Calculated properties

At the transition-state theory on rev-vdW-DF2//r2SCAN+rVV10 level, the reaction HfCl4 → HfCl3* + Cl* at a full inhibitor layer of aniline (bound by aniline → C6H6N* + H*; 1.4 per nm²) on dried non-crystalline SiO2 featuring exposed, strained Si sites and free OH groups at an areal density of 1.4 nm⁻² (in-plane cell area 1.45 nm², pressure of the gas 10 Pa) (remark: not checked against measurements; an unconfirmed saddle; one patch of a glass that a learned potential made; the product can fall back, so it assumes a further step that takes 1 s; the slab has a lower form; with estimated vibrations) shows a base-10 logarithm of the per-site net rate in s⁻¹ at 150 °C, assuming no competing reactions of -8.9, a base-10 logarithm of the per-site net rate in s⁻¹ at 250 °C, assuming no competing reactions of -9.6 and a base-10 logarithm of the per-site net rate in s⁻¹ at 350 °C, assuming no competing reactions of -10.1.
At the ωB97X-D3(BJ) level, gaseous FeH2(CO)2⁺ (quartet, rearranged, cation of: dicarbonyldihydridoiron) shows an energy of zero-point vibrations of 1.011 eV, an ω_min (harmonic) of 55 cm⁻¹ and a highest harmonic frequency ω_max of 3159 cm⁻¹.
According to rev-vdW-DF2, an ordered monolayer of the carboxylic acid C11H5F17O2 (R-COOH → RCOO* + H*, R = 1H,1H,2H,2H-perfluorodecyl, H* on a surface anion) on bare monoclinic HfO2(001) substrate (3.79 × 10¹⁴ molecules/cm², 1 per cell) (remark: includes a rearrangement of the surface) has a number of gauche defects in the chains of 0 per cell, a mean number of adsorbate–substrate bonds of 3 per molecule and a mean d(O_mol–Hf_surf) of 2.34 Å.
According to r2SCAN+rVV10//rev-vdW-DF2, the reaction MoH2(EtCp)2* + O* → MoH2(EtCp)* + cyclo[C(CH2CH3)(O)CHCHCHCH]* on Mo(110) (remark: the same calculation in rev-vdW-DF2 missed its lab check; the saddle is only one stage's, and another may be higher; the barrier may be too low, as DFT didn't follow the whole path; DFT didn't follow the whole path) has an energy barrier measured from the isolated adsorbed reactants of 2.04 eV.
According to PBE0-D3(BJ)//ωB97X-D3(BJ), Br atom loss from gaseous SnFBr2 to form SnFBr (remark: not checked against measurements) has a BDE(0 K) of 1.40 eV.
According to r2SCAN-D4/SMD//B3LYP-D4, the aqueous cleavage of the Si-O bond of SiH(OH)2-OSiH3 (a cluster model of hydrogen silsesquioxane) by HF with H3O⁺ (3 further explicit waters, etchant at 1 mol/L, its parts already together, associative path) (remark: this method missed its lab check) has a Gibbs energy of activation at 25 °C taken as the largest increase from the reactants or any preceding minimum of 56.3 kJ mol⁻¹ and a decadic logarithm of the Eyring–Polanyi rate per bond in s⁻¹ at 25 °C with the pre-formed etchant complex at 1 mol dm⁻³ of 2.9.
According to transition-state theory on RPBE with PBEsol's prefactor, a single Rh adatom at a B step (with a triangular microfacet), with In in every second site of its edge, of Rh(111) (remark: the same calculation in r2SCAN+rVV10 missed its lab check on barriers; the adatom is metastable, as it's lower once it enters or rearranges the surface; the added element's arrangement is assumed) has a step-down hop rate per path at 25 °C of 0.066 s⁻¹, a step-down hop rate per path at 100 °C of 33 s⁻¹, a step-down hop rate per path at 250 °C of 39000 s⁻¹ and a step-down hop rate per path at 400 °C of 2e+06 s⁻¹.
At the RPBE level, Cl substituting for Sc at the Al3Sc(111)/Ti-terminated TiN(111) coincidence interface (0.87 nm² of interface per solute atom, surface cell ratio 1:4, relative rotation 0°, residual TiN strain -3.4% / -3.4%) (remark: not checked against measurements; an idealized interface, with no sites tried inside the TiN) shows an E_seg at the most stable segregation site, relative to a substitutional site in bulk Al3Sc (negative if bound) of -1.63 eV.
At the r2SCAN meta-GGA level, the Sn_Si–H_i center in elemental silicon (C3v-symmetric defect, net charge -1) shows a d(H–Si) at the defect (64-atom host supercell, 1 k-point) of 1.612 Å and a net spin magnetic moment of 0 Bohr magnetons.
At the rev-vdW-DF2 level, the dissociation of adsorbed cyclo[CH(SiH3)CHCHCHCH] into adsorbed Cp and SiH3 on the Si-terminated C49-TiSi2(021) surface (lattice parameters a < c < b) (remark: this method missed its lab check; the barrier may be too low, as DFT didn't follow the whole path) shows an activation energy from the adsorbed reactant of 1.08 eV and a transition-state energy relative to the gas-phase reactant of -0.66 eV.
At the r2SCAN+rVV10 on rev-vdW-DF2 geometries level, an ordered monolayer of the phosphonic acid C12H27O3P (R-PO(OH)2 → RPO3H* + ½ H2, R = dodecyl) on bare Cu(100) (5.26 molecules per nm², 2 per cell) (remark: this kind of calculation missed its lab check; such changes were mostly too negative; a proton has passed between the heads, so the equation gives their average form) shows a work function shift relative to the uncoated surface of -0.86 eV.
At the scalar-relativistic r2SCAN level, an isolated pair of neutral Si and Os atoms (lowest electronic state found, relative to the separate atoms) (remark: not checked against measurements; lacks spin-orbit coupling, which matters here) shows a V(r = 1.5 Å) of 7.811 eV, a V(r = 1.6 Å) of 2.773 eV, a V(r = 1.8 Å) of -2.563 eV and a V(r = 2 Å) of -4.360 eV.
According to r2SCAN meta-GGA, O_i in palladium (Fm-3m) (O at its preferred site, with 4 Pd in its coordination shell) (remark: run without spin, though r2SCAN would give the crystal moments) has a QTAIM atomic charge q(O) of -0.74 e and a Bader atomic volume of oxygen of 7.8 Å³.
At the ωB97M-V/SMD//B3LYP-D4 with no outer waters level, the aqueous equilibrium [Co(H2O)6]³⁺ + C2H2N3⁻ ⇌ [Co(C2H3N3)(OH)(H2O)4]²⁺ + H2O (ligand, in any protonation state: 1,2,4-triazole) (remark: this method missed its lab check; the method's mean absolute error on like measurements is 8.1 log units) shows a log stability constant (log₁₀ K) at 25 °C of 26.4 and a standard reaction Gibbs energy at 25 °C of -150.9 kJ mol⁻¹.
At the optB88-vdW on rev-vdW-DF2 geometries level, an ordered monolayer of the thiol C6H5F9S (R-SH → RS* + ½ H2, R = 1H,1H,2H,2H-perfluorohexyl) on adsorbate-free Ag(111) surface (3.47 × 10¹⁴ molecules/cm², 1 per cell) (remark: this kind of calculation missed its lab check; without the metal adatoms that real thiolates bind; such changes were mostly too negative; noisy by about 0.05 eV) shows a work function shift relative to the uncoated surface of 0.97 eV.
At the rev-vdW-DF2 level, the AlH3(N(CH3)3) adsorbate on W(110) shows a ΔZPE of adsorption of 0.07 eV, a net Bader charge of the adsorbate of 0.10 e, a work function change upon adsorption at one adsorbate per 1.14 nm² of -2.01 eV and a highest harmonic vibrational frequency of the adsorbate of 3047 cm⁻¹.